(10-10) Y<sub>4</sub>PdAg<sub>2</sub>Ga surface in R-3m, t<sub>film</sub> = 4.3 Å | PBEsol | calculated band gap 0.00 eV